Calculated properties

r2SCAN run on Ba₅PdZn₂ (space group Fmmm) finished: ΔEf = -0.2 eV per atom
r2SCAN run on Ti₂CrC₃ (space group P3̄m1) finished: ΔEf = -0.6 eV per atom
HSE06 run on CuHg₂GaTe₄ (space group I4̄2m) finished: calculated energy band gap = 0.6 eV
r2SCAN+U run on V₇O₈ (space group P1̄) finished: magnetic moment per atom = 0.0 Bohr magnetons per atom
r2SCAN+rVV10 run on Gd₂Cl₃ (gadolinium sesquichloride) (space group C2/m) finished: largest atomic magnetic moment = 7.19 μ_B, magnetisation μ0M = 0.00 T, energy gain of the FM state over the most stable alternative spin configuration = -64 meV per magnetic atom [observed: Gd2Cl3 (phase not stated): ordered moment 5.5 μB (single crystal, for Gd, Gd1 site (octahedra bases), not saturated at 14.5 K, neutron diffraction)]
r2SCAN+U run on Ag₂CoCrO₄ (space group P3̄m1) finished: ΔEf = -1.3 eV per atom
r2SCAN run on LiB2N2 (space group C2/m) finished: ρ = 2.11 g/cc, cohesive energy = 5.76 eV per atom
HSE06+D3 run on Hg₃(AsO₄)I (space group P2₁/m) finished: calculated direct band gap = 2.86 eV, ρ = 7.44 g/cc, decomposition energy (negative if stable) = 61 meV atom⁻¹
r2SCAN+rVV10 run on VMoSeS3 (space group P3m1) finished: ρ = 4.81 g/cc, decomposition energy (negative if stable) = 25 meV atom⁻¹, cohesive energy = 4.78 eV per atom
r2SCAN+rVV10 run on Rb2PbO3 (space group Cmc21) finished: ΔEf = -1.4 eV per atom
r2SCAN+U run on Li₄VCl₆F (space group F4̄3m) (remark: the magnetic order is undecided) finished: magnetic moment per atom = 0.2 Bohr magnetons per atom
r2SCAN run on NdMgAg₂ (space group R3̄m) finished: decomposition energy (negative if stable) = -8 meV atom⁻¹, electronic density of states at the Fermi level N(EF) = 0.81 per eV per atom